First-principles data

DFT (r2SCAN) predicts that monoclinic Cu2 Ga2 Se5 Zn1 [Cm] has a formation energy per atom of -0.6 eV/atom.

DFT-PBEsol gives rhombohedral Ge7 Pb3 Si4 [R3m] (remark: without LO-TO splitting) a top zone-centre optical mode of 369 cm^-1.

HSE12s gives tetragonal At2 Cl2 Cs2 Pb1 [I4/mmm] a calculated lowest direct bandgap of 2.971 eV.

DFT-PBEsol predicts that NaAsS2 [C2/c] has a polycrystalline transverse sound velocity of 2.225 km/s and an elastic Debye temperature θ_D of 263.5 K.

DFT-PBEsol predicts that rhombohedral In4 N4 S1 Zn1 [R3m] has a lowest zone-center optical phonon frequency (negative if imaginary) of 42.17 cm^-1.

HISS predicts that Ti2W [I4/mmm] has a calculated VBM–CBM gap of 0.0 eV.

r2SCAN+rVV10 gives CoNiMn2 [P4/mmm] a magnetic moment of 2.3 μB per atom.

hybrid DFT (HSE06) predicts that monoclinic Ge1 H2 Rb1 [C2] has an effective mass of electrons of 0.42 mₑ.

PET-MAD-S 1.6 (machine-learned potential) predicts that rhombohedral Br6 K1 Pb2 Tl1 [R3] (remark: without LO-TO splitting) has a top zone-centre optical mode of 155 cm^-1.

hybrid DFT (HSE06) gives AlSbO4 [Cmcm] (on the lattice of AlAsO4) a calculated lowest direct bandgap of 3.395 eV.

PET-MAD-S 1.6 (machine-learned potential) predicts that orthorhombic Ag1 Bi1 F2 S1 [Cmcm] has a formation energy per atom of -1.5 eV/atom.

AM05 predicts that half-Heusler ZrPdGe [F-43m] (remark: doubtful) has a mean clamped-ion dielectric constant of 19.09 and a long-wavelength index of refraction (isotropic average) of 4.370.